Simulation summary

formula & system & method & remark & shortest F(adsorbate)-Ta(surface) bond length [Å] \\
\hline
Ta(110) with adsorbed MoF$_6$ and no other surface species or termination layer & intact molecule, surface coverage 0.81 nm^-2 & vdW-DF2 & partly dissociated, with a bond stretched by over 18%; at best metastable, as a reacted form is lower in r2SCAN+rVV10 & 2.10 \\